B2 TiNi (Pm-3m) by B3LYP => net spin moment 1.00 Bohr magnetons per atom
K2Mn(SO4)2·2H2O (P-1, #2), using the r2SCAN+U-optimized structure by r2SCAN with its own U and V => calculated E_gap 5.62 eV
C14 Laves phase TiCr2 by HSEsol => m_spin(Ti) 0.27 Bohr magnetons, m_spin(Cr) 1.56 Bohr magnetons
titanium nickel antimonide (TiNiSb) (F-43m, #216) by BLYP => formation enthalpy -0.42 eV/atom
barite-type barium chromate by r²SCAN => formation enthalpy -2.55 eV/atom [experimental value: formation enthalpy = -1446 kJ/mol (298 K)]
CePt2 intermetallic (Fd-3m, #227) by HSE06 => m_spin(Ce) 1.00 Bohr magnetons
α-MgH2 (P42/mnm) by BLYP => formation enthalpy -0.28 eV/atom [experimental value: formation enthalpy = -76.1 kJ/mol (298 K)]
thallium mercury sulfide (Tl2Hg3S4) (C2/c, #15), structure relaxed with r2SCAN+rVV10 by DD-r2SCANH with spin-orbit coupling => calculated direct gap Eg^dir 2.46 eV